NiPd3Ge2Si2 in Pm
functional: DFT-r2SCAN
remark: doubtful: it includes the strain energy of another functional's geometry
energy relative to the composition-weighted average of Ni₂GeSi and Pd₂GeSi in their Pmc21 forms: 20.80 meV atom⁻¹